When an O atom (bonded to 2 Ga and 1 Zn; 2.89 Å from the defect) at an O vacancy holding one H (charge +1; as H on metal; the missing O was bonded to 2 Ga and 2 Zn; nearest metals Ga at 2.2 Å, Zn at 2.4 Å, Ga at 2.4 Å, Zn at 2.6 Å and Ga at 3.5 Å) in a-GaZnO (Ga:Zn = 2:1) is calculated with DFT (r2SCAN) (remark: such values missed their lab check; a learned potential made the glass), the ¹⁷O QCC (C_Q) is 4.21 MHz and the quadrupole asymmetry parameter η is 0.71.
We ran HSE06 on r2SCAN geometries on an O atom (bonded to 3 In and 1 Ga; 2.80 Å from the defect) at an O vacancy holding one H (charge +1; as H on metal; the missing O was bonded to 1 Ga and 3 Zn; nearest metals Ga at 1.8 Å, Zn at 2.1 Å, Zn at 2.4 Å, Zn at 2.5 Å and In at 3.2 Å) in amorphous indium gallium zinc oxide with an atomic ratio of In:Ga:Zn = 3:2:1 (remark: such values missed their lab check; a learned potential made the glass) and found that its ¹⁷O QCC (C_Q) is 2.91 MHz.
When an O atom (bonded to 2 In and 1 Ga; 2.57 Å from the defect) at interstitial H (charge +1; as a hydroxyl; nearest metals Ga at 2.3 Å, Ga at 2.7 Å, In at 2.7 Å, Ga at 2.8 Å and Ga at 2.9 Å) in amorphous In-Ga oxide (In:Ga = 1:2) is calculated with LAK on r2SCAN geometries (remark: such values missed their lab check; a learned potential made the glass; includes a lasting rearrangement of the glass), the ¹⁷O QCC (C_Q) is 4.95 MHz.
When an O atom (bonded to 2 In and 1 Ga at 1.80 to 2.09 Å) in amorphous indium gallium zinc oxide with an atomic ratio of In:Ga:Zn = 3:1:1 (defect-free, quenched sample 5) is calculated with HSE06 on r2SCAN geometries (remark: such values missed their lab check; a learned potential made the glass), the ¹⁷O QCC (C_Q) is 4.68 MHz.
When an O atom (bonded to 3 Zn; 3.14 Å from the defect) at an O vacancy (charge +2; the missing O was bonded to 1 Ga and 3 Zn; nearest metals Zn at 2.0 Å, Zn at 2.5 Å, Zn at 2.8 Å, Zn at 2.8 Å and Ga at 3.0 Å) in amorphous indium gallium zinc oxide with an atomic ratio of In:Ga:Zn = 1:3:6 is calculated with DFT (r2SCAN) (remark: such values missed their lab check; a learned potential made the glass; includes a lasting rearrangement of the glass), the ¹⁷O QCC (C_Q) is 5.23 MHz and the quadrupole asymmetry parameter η is 0.48.
When an O atom (bonded to 2 In and 1 Ga; 2.75 Å from the defect) at an O vacancy holding one H (charge -1; as H on metal; the missing O was bonded to 3 In and 1 Ga; nearest metals In at 1.9 Å, Ga at 2.1 Å, In at 2.1 Å, In at 2.6 Å and In at 3.3 Å) in a-InGaO (In:Ga = 2:1) is calculated with DFT (r2SCAN) (remark: such values missed their lab check; a learned potential made the glass; the structure isn't a minimum in HSE06; it may ionize in a larger cell; metals trap two of the electrons, and in HSE06 such forms are almost never as stable as charge +1), the ¹⁷O QCC (C_Q) is 4.16 MHz and the quadrupole asymmetry parameter η is 0.43.
When an O atom (bonded to 1 In, 1 Ga and 1 Zn; 3.18 Å from the defect) at an O vacancy (charge 0; the missing O was bonded to 1 Ga and 2 Zn; nearest metals Zn at 1.5 Å, Ga at 1.7 Å, Zn at 1.9 Å, Ga at 3.2 Å and In at 3.6 Å) in amorphous In-Ga-Zn oxide (In:Ga:Zn = 1:4:1) is calculated with LAK on r2SCAN geometries (remark: such values missed their lab check; a learned potential made the glass; includes a lasting rearrangement of the glass), the ¹⁷O QCC (C_Q) is 3.68 MHz.
When an O atom (bonded to 2 In, 1 Ga and 1 Zn; 3.32 Å from the defect) at an O vacancy with one H 2.6 Å away (charge -1; as H on metal; the missing O was bonded to 1 In, 1 Ga and 1 Zn; the metals nearest to the vacant site are In at 1.5 Å, Ga at 1.6 Å, Ga at 2.6 Å, Ga at 3.5 Å and Ga at 3.6 Å) in a-InGaZnO4 is calculated with HSE06 on r2SCAN geometries (remark: such values missed their lab check; a learned potential made the glass; the structure isn't a minimum in HSE06; metals trap two of the electrons, and in HSE06 such forms are almost never as stable as charge +1), the ¹⁷O QCC (C_Q) is 1.39 MHz.
We ran HSE06 on r2SCAN geometries on an O atom (bonded to 2 In and 1 Ga; 3.44 Å from the defect) at an O vacancy holding one H (charge -1; as H on metal; the missing O was bonded to 1 In and 2 Ga; nearest metals Ga at 1.7 Å, In at 1.8 Å, Ga at 2.2 Å, Ga at 3.2 Å and Ga at 3.3 Å) in a-InGaO (In:Ga = 1:5) (remark: such values missed their lab check; a learned potential made the glass; metals trap two of the electrons, and in HSE06 such forms are almost never as stable as charge +1; the sign means little, as η is near 1) and found that its ¹⁷O QCC (C_Q) is 4.22 MHz.
We ran LAK on r2SCAN geometries on an O atom (bonded to 1 In, 2 Ga and 1 Zn; 3.65 Å from the defect) at an O vacancy (charge +2; the missing O was bonded to 1 In and 2 Zn; nearest metals Zn at 2.0 Å, In at 2.0 Å, Zn at 2.1 Å, Ga at 3.5 Å and In at 3.7 Å) in amorphous indium gallium zinc oxide with an atomic ratio of In:Ga:Zn = 1:2:1 (remark: such values missed their lab check; a learned potential made the glass; includes a lasting rearrangement of the glass) and found that its ¹⁷O QCC (C_Q) is -2.44 MHz.
We ran LAK on r2SCAN geometries on an O atom (bonded to 3 Ga; 2.56 Å from the defect) at an O vacancy (charge 0; the missing O was bonded to 1 In and 2 Ga; nearest metals Ga at 1.6 Å, In at 1.7 Å, Ga at 2.8 Å, Ga at 3.2 Å and Ga at 3.6 Å) in amorphous indium gallium zinc oxide with an atomic ratio of In:Ga:Zn = 2:3:1 (remark: such values missed their lab check; a learned potential made the glass; includes a lasting rearrangement of the glass) and found that its ¹⁷O QCC (C_Q) is 3.17 MHz.
We ran DFT (r2SCAN) on an O atom (bonded to 2 In and 1 Zn; 3.46 Å from the defect) at interstitial H (charge -1; as a hydroxyl; nearest metals In at 2.5 Å, Zn at 2.5 Å, Zn at 2.6 Å, Zn at 2.6 Å and Zn at 2.7 Å) in amorphous In-Zn oxide (In:Zn = 1:3) (remark: such values missed their lab check; a learned potential made the glass; it may ionize in a larger cell; metals trap two of the electrons, and in HSE06 such forms are almost never as stable as charge +1; includes a lasting rearrangement of the glass) and found that its ¹⁷O QCC (C_Q) is 4.64 MHz and its quadrupole asymmetry parameter η is 0.11.
We ran HSE06 on r2SCAN geometries on an O atom (bonded to 2 In and 2 Zn; 2.65 Å from the defect) at an O vacancy (charge 0; the missing O was bonded to 3 In and 1 Zn; nearest metals In at 1.2 Å, In at 2.2 Å, In at 2.4 Å, Zn at 2.6 Å and In at 3.6 Å) in a-InZnO (In:Zn = 2:1) (remark: such values missed their lab check; a learned potential made the glass; it may ionize in a larger cell) and found that its ¹⁷O QCC (C_Q) is 2.74 MHz.
When an O atom (bonded to 1 Ga and 2 Zn; 3.00 Å from the defect) at interstitial H (charge -1; as H on metal; nearest metals Zn at 1.6 Å, Zn at 1.7 Å, Zn at 2.7 Å, Zn at 2.9 Å and Zn at 3.0 Å) in amorphous Ga-Zn oxide (Ga:Zn = 1:5) is calculated with LAK on r2SCAN geometries (remark: such values missed their lab check; a learned potential made the glass; usually not the lowest form at this charge; includes a lasting rearrangement of the glass), the ¹⁷O QCC (C_Q) is 5.22 MHz.
When an O atom (bonded to 2 In and 2 Zn at 1.97 to 2.28 Å) in a-InZnO (In:Zn = 1:2) (defect-free, quenched sample 5) is calculated with DFT (r2SCAN) (remark: such values missed their lab check; a learned potential made the glass), the ¹⁷O QCC (C_Q) is -3.24 MHz and the quadrupole asymmetry parameter η is 0.64.
We ran LAK on r2SCAN geometries on an O atom (bonded to 2 In and 1 Ga; 2.84 Å from the defect) at an O vacancy (charge +2; the missing O was bonded to 2 In and 1 Ga; nearest metals In at 1.9 Å, In at 2.3 Å, Ga at 2.6 Å, Ga at 3.1 Å and In at 3.2 Å) in a-InGaO (In:Ga = 1:1) (remark: such values missed their lab check; a learned potential made the glass) and found that its ¹⁷O QCC (C_Q) is 3.70 MHz.
We ran HSE06 on r2SCAN geometries on an O atom (bonded to 3 Ga; 3.90 Å from the defect) at interstitial H (charge +1; as a hydroxyl; nearest metals Ga at 2.4 Å, Zn at 2.4 Å, Ga at 2.7 Å, Ga at 2.7 Å and Zn at 2.9 Å) in a-GaZnO (Ga:Zn = 1:1) (remark: such values missed their lab check; a learned potential made the glass; includes a lasting rearrangement of the glass) and found that its ¹⁷O QCC (C_Q) is 5.73 MHz.
When an O atom (bonded to 1 In and 3 Zn; 2.96 Å from the defect) at an O vacancy holding one H (charge -1; as H on metal; the missing O was bonded to 1 In and 3 Zn; nearest metals Zn at 1.9 Å, Zn at 2.0 Å, Zn at 2.1 Å, In at 2.6 Å and Zn at 3.1 Å) in a-InZnO (In:Zn = 1:5) is calculated with LAK on r2SCAN geometries (remark: such values missed their lab check; a learned potential made the glass; metals trap two of the electrons, and in HSE06 such forms are almost never as stable as charge +1), the ¹⁷O QCC (C_Q) is 2.50 MHz.
When an O atom (bonded to 2 In and 2 Zn at 1.97 to 2.23 Å) in amorphous indium gallium zinc oxide with an atomic ratio of In:Ga:Zn = 2:1:3 (defect-free, quenched sample 6) is calculated with DFT (r2SCAN) (remark: such values missed their lab check; a learned potential made the glass), the ¹⁷O QCC (C_Q) is -1.86 MHz and the quadrupole asymmetry parameter η is 0.28.
We ran HSE06 on r2SCAN geometries on an O atom (bonded to 2 In and 1 Zn at 1.85 to 2.08 Å) in amorphous In-Zn oxide (In:Zn = 1:1) (defect-free, quenched sample 5) (remark: such values missed their lab check; a learned potential made the glass) and found that its ¹⁷O QCC (C_Q) is 3.74 MHz.
When an O atom (bonded to 3 Ga at 1.85 to 1.87 Å) in amorphous Ga-Zn oxide (Ga:Zn = 5:1) (defect-free, quenched sample 6) is calculated with DFT (r2SCAN) (remark: such values missed their lab check; a learned potential made the glass), the ¹⁷O QCC (C_Q) is 4.64 MHz and the quadrupole asymmetry parameter η is 0.47.
We ran DFT (r2SCAN) on an O atom (bonded to 4 Zn; 3.80 Å from the defect) at interstitial H (charge -1; as a hydroxyl; nearest metals Zn at 2.4 Å, Zn at 2.5 Å, Zn at 2.6 Å, Zn at 2.6 Å and Ga at 3.2 Å) in a-GaZnO (Ga:Zn = 1:2) (remark: such values missed their lab check; a learned potential made the glass; metals trap two of the electrons, and in HSE06 such forms are almost never as stable as charge +1; includes a lasting rearrangement of the glass) and found that its ¹⁷O QCC (C_Q) is 4.17 MHz and its quadrupole asymmetry parameter η is 0.25.
We ran LAK on r2SCAN geometries on an O atom (bonded to 2 In and 1 Ga; 2.94 Å from the defect) at an O vacancy holding one H (charge +1; as H on metal; the missing O was bonded to 3 In and 1 Ga; nearest metals In at 2.1 Å, In at 2.1 Å, Ga at 2.4 Å, In at 2.6 Å and In at 3.6 Å) in a-InGaO (In:Ga = 3:1) (remark: such values missed their lab check; a learned potential made the glass) and found that its ¹⁷O QCC (C_Q) is 4.06 MHz.